First-principles data

Q: What does RPBE ΔSCF on r²SCAN+rVV10 geometries give for a surface Pd atom (bonded to H and 9 Pd, and to Si of the adsorbate; 0.1 Å above the adsorbate-free surface's top heavy atom; one of 6 alike) beside reacted trisilylamine (split into H6NSi3 (on Pd) and 3 × H (on Pd)) on clean Pd(111) (adsorbed at a surface density of 0.95 × 10¹⁴ per cm²) (remark: its lab check passed, but had no case like this; other products may be lower)?
A: The core-level Pd 3d5/2 binding energy (from the Fermi level, calibrated to one measured line) is 335.91 eV and the core-level Pd 3d5/2 binding-energy shift (relative to the substrate's own line) is 0.83 eV.